Computed values

Task: estimate the DFT (r2SCAN) result for CsRbCuAs (space group Pmn21).
Answer: volume 36.2 Å3/atom

Q: What does DFT (r2SCAN) give for TiPt5Ge (space group P4/mmm)?
A: The formation enthalpy is -0.76 eV per atom.

Task: estimate the r²SCAN+rVV10 result for RbPb2BiSe4 (space group R-3m).
Answer: formation enthalpy -0.79 eV per atom

Q: What does DFT (r2SCAN) give for Ba2BiNbO6 (space group R-3)?
A: The volume is 15.8 Å3/atom.

Task: estimate the DFT-PBEsol result for the (331) surface of Cu24Al7Sn (space group Fm-3m).
Answer: surface energy γ 1.68 J/m^2

Q: What does RPBE give for the Fe2Co3Ga (10-12) surface (space group P-3m1)?
A: The DFT-RPBE adsorption energy E_ads of H is -0.59 eV, the DFT-RPBE adsorption energy E_ads of N is -0.52 eV and the DFT-RPBE ΔΔE_ads(H − N) is -0.08 eV.

Q: What does DFT (r2SCAN) give for the BaRh2P4 (111) surface (space group Fddd)?
A: The surface energy γ is 0.69 J/m^2.

Q: What does DFT (r2SCAN) give for CuGeAsTe (space group Pmn21)?
A: The net magnetization is 0.00 μ_B/atom.

Q: What does DFT (r2SCAN) give for a neutral Ni vacancy in Ni11Ge3Si3 (space group Pmn21) (Ni-rich)?
A: The ΔEf is 0.70 eV.

Q: What does DFT (r2SCAN) give for Hf2TiW3 (space group P63/mmc)?
A: The rigidity modulus is 59 GPa and the elastic modulus (E) is 162 GPa.

Q: What does HSEsol give for Zn2NiRe2TeO14 (space group P-31c)?
A: The net magnetization is 0.00 μ_B/atom.

Task: estimate the DFT-PBEsol result for TlGa26SbAs26 (space group F-43m).
Answer: volume 23.1 Å3/atom